Computed values

According to r2SCAN with HSE06 band edges, an O vacancy (VO) in AgCuGa2O4 (space group P-6m2, No. 187) (site 2g at 0 0 0.18, in the growth that favours it most) (remark: further charges may be stable) has a formation energy with Fermi level at valence band top (charge 0) of 2.79 eV.

At the r2SCAN with HSE06 band edges level, a Cl substitutional on O (ClO) in Bi10Mo3O24 (space group C2, No. 5) (site 4c at 0.18 0.14 0.84) (remark: further charges may be stable) shows a unpaired electrons (charge +1) of 0.00 and a unpaired electrons (charge 0) of 1.

According to r2SCAN+rVV10, the (100) face of Bi3PS3 (space group P21/m, No. 11) (outermost layer S, subsurface Bi, from the bulk band edges) has an ionization energy of 5.2 eV.

According to r2SCAN with HSE06 band edges, a F interstitial (F_{i}) in Ba(BF4)2 (space group C2/m, No. 12) has a transition level above valence band (+1/0) of 1.61 eV, a transition level below conduction band (+1/0) of 9.01 eV, a transition level above valence band (0/-1) of 3.19 eV and a transition level below conduction band (0/-1) of 7.43 eV.

According to r2SCAN+rVV10 with HSE06 band edges, Zn vacancy in MgHgZn2Se4 (space group I-42m) (remark: further charges may be stable) has an emission width at 300 K (electron capture at charge -1) of 0.37 eV.

According to hybrid DFT (HSE06), the (10-1) face of Sb3AsSe6 (space group P21/m, No. 11) (outermost layer Se, subsurface Sb, Se and Sb, from the bulk band edges) has an ionization energy of 5.2 eV.

According to PBE0, a Hf vacancy (VHf) in baddeleyite-type HfO2 (remark: v_Hf(-4) may not be converged) has a metastable transition level above valence band (-3/-4) of 2.28 eV.

According to DFT (r2SCAN), the (11-1) surface of CuGaSeS (space group Cc) (ending in Cu over S and Cu, from the bulk band edges) has an electron affinity of 4.2 eV.

At the DFT (r2SCAN) level, the (110) face of Ta2MoO6 (space group C2/m, No. 12) (outermost layer O, subsurface O and Ta, from the bulk band edges) shows an electron affinity of 4.1 eV.

At the DFT (r2SCAN) level, the Ca-Sr pair (CaZr–SrZr) in monoclinic ZrO2 (remark: the host may rearrange around Ca_Zr–Sr_Zr(0); the host may rearrange around Ca_Zr(0); the host may rearrange around Sr_Zr(0)) shows a binding energy (positive if they attract) (Ca_Zr(0) + Sr_Zr(0) → Ca_Zr–Sr_Zr(0)) of 1.28 eV.

At the DFT (r2SCAN) level, the (110) face of A15 Nb3Rh (outermost layer Nb, subsurface Rh) shows a work function of 3.7 eV.

At the r2SCAN with HSE06 band edges level, H at an interstitial site (H_{i}) in CaZr2TeO8 (space group Cmmm, No. 65) (in the growth that favours it most) (remark: further charges may be stable) shows a formation energy with Fermi level in mid gap of 0.04 eV.

According to DFT (r2SCAN), a neutral N vacancy (VN) in LaC6N9 (space group Cmcm, No. 63) (site 8f at 0 0.34 0.01, N-rich) has a unrelaxed formation energy of 3.52 eV and a change of net moment of 1 μB.

According to DFT (r2SCAN), the Ga–vacancy pair moving on the Ti sublattice in TiO2 (space group I41/amd, No. 141) (anatase, q = -5) (remark: The guest and the vacancy have formal charges of one sign, so they may repel, and be kept together only by the definition) has a migration barrier (along [0 1 0]) of 2.04 eV, a top of the highest hop in which the guest moves of 2.04 eV, a upper bound on the migration barrier (within the (1 0 -1) plane) of 2.14 eV and a upper bound on the migration barrier (in all three dimensions) of 2.23 eV.

At the DFT (r2SCAN) level, the (110) face of Ba2Sc2O5 (space group C2/c, No. 15) (outermost layer a half-occupied layer of O, subsurface O and Ba) shows a theoretical gap at face of 3.21 eV.

According to DFT (r2SCAN), the (0001) surface of K3Mn2O8 (space group R-3m) (ending in K over 3 O) has a surface energy of 0.2 J/m2.

At the DFT (r2SCAN) level, the (100) face of Sr2Ta2O7 (space group Cmcm, No. 63) (outermost layer Sr2Ta2O7, subsurface Sr2Ta2O7, from the bulk band edges) shows an electron affinity of 2.0 eV.

At the r2SCAN+rVV10 level, YPO4·2H2O (space group C2/c, No. 15) shows a layer thickness between outermost nuclei of 6.58 Å, a layer spacing in the crystal of 7.44 Å and a shortest contact between layers of 1.71 Å.

According to r2SCAN with HSE06 band edges, F on S's site in skutterudite Co2Ge3S3 (space group R-3) (site 18f at 0.02 0.84 0.83, in the growth that favours it most) (remark: further charges may be stable) has a formation energy with Fermi level in mid gap of 1.76 eV.

At the DFT (r2SCAN) level, the (100) face of orthorhombic perovskite BaPuO3 (outermost layer 2 O, subsurface BaO, from the bulk band edges) shows an ionization energy of 3.8 eV.

At the r2SCAN with HSE06 band edges level, Ni on Al's site in AgAlSeS (space group Cc) (remark: further charges may be stable) shows a transition level above valence band (0/-1) of 1.16 eV and a transition level below conduction band (0/-1) of 1.52 eV.

At the r2SCAN with HSE06 band edges level, H at an interstitial site (H_{i}) in Pb4Zr3TiO12 (space group P1, No. 1) (in the growth that favours it most) shows a formation energy with Fermi level at valence band top (charge +1) of -1.34 eV and a formation energy with Fermi level at valence band top (charge -1) of 4.97 eV.

At the r2SCAN+rVV10 level, the (10-14) face of Zn2P2Se6 (space group R-3, No. 148) (outermost layer Se (out of ZnSe2), subsurface ZnSe (out of ZnSe2) and P, from the bulk band edges) shows an ionization energy of 5.8 eV.

At the r2SCAN+rVV10 level, the (110) face of BaBi3 (space group Pm-3m, No. 221) (outermost layer BaBi, subsurface 2 Bi and, on the other side, outermost layer 2 Bi, subsurface BaBi) shows a mean surface energy of 0.57 J/m² and a mean tensile surface stress averaged over directions of 0.2 N/m.